r2SCAN+rVV10 run on Sr4SbPO in I4mm finished: rms displacement of Sr along c at 298 K = 0.115 angstrom, rms displacement of Sr perpendicular to c at 298 K = 0.119 angstrom, rms displacement of Sb along c at 298 K = 0.085 angstrom, rms displacement of Sb perpendicular to c at 298 K = 0.100 angstrom, rms displacement of P along c at 298 K = 0.093 angstrom, rms displacement of P perpendicular to c at 298 K = 0.112 angstrom
r2SCAN+U run on NiV2O10P2 in P21/c finished: u_rms(Ni) along a at 298 K = 0.071 angstrom, rms displacement of Ni along the b axis at 298 K = 0.066 angstrom, rms displacement of Ni along c at 298 K = 0.074 angstrom, u_rms(V) along a at 298 K = 0.060 angstrom, rms displacement of V along the b axis at 298 K = 0.063 angstrom, rms displacement of V along c at 298 K = 0.067 angstrom
r2SCAN+rVV10 run on CdCu2SiTe2Se2 in Fmm2 finished: u_rms(Se) along a at 298 K = 0.106 angstrom, rms displacement of Se along the b axis at 298 K = 0.109 angstrom, rms displacement of Se along c at 298 K = 0.111 angstrom
r2SCAN+rVV10 run on SnBa2Se2S2 in P21/m finished: u_rms(Ba) along a at 298 K = 0.121 angstrom, rms displacement of Ba along the b axis at 298 K = 0.137 angstrom, rms displacement of Ba along c at 298 K = 0.104 angstrom, u_rms(Sn) along a at 298 K = 0.103 angstrom, rms displacement of Sn along the b axis at 298 K = 0.110 angstrom, rms displacement of Sn along c at 298 K = 0.107 angstrom
r2SCAN run on NASICON-type Zr2Na4Si3O12 finished: rms displacement of O along c at 298 K = 0.130 angstrom, rms displacement of O perpendicular to c at 298 K = 0.114 angstrom
r2SCAN+U run on LiMnFeO4 in Imma finished: u_rms(Li) along a at 298 K = 0.093 angstrom, rms displacement of Li along the b axis at 298 K = 0.116 angstrom, rms displacement of Li along c at 298 K = 0.100 angstrom, u_rms(Mn) along a at 298 K = 0.054 angstrom, rms displacement of Mn along the b axis at 298 K = 0.063 angstrom, rms displacement of Mn along c at 298 K = 0.057 angstrom
r2SCAN+rVV10 run on MnLa2BaSe5 in I4/mcm finished: rms displacement of Se along c at 298 K = 0.112 angstrom, rms displacement of Se perpendicular to c at 298 K = 0.112 angstrom
r2SCAN run on Cu2Sr2S3 in C2/m finished: u_rms(Sr) along a at 298 K = 0.107 angstrom, rms displacement of Sr along the b axis at 298 K = 0.092 angstrom, rms displacement of Sr along c at 298 K = 0.101 angstrom, u_rms(Cu) along a at 298 K = 0.130 angstrom, rms displacement of Cu along the b axis at 298 K = 0.107 angstrom, rms displacement of Cu along c at 298 K = 0.132 angstrom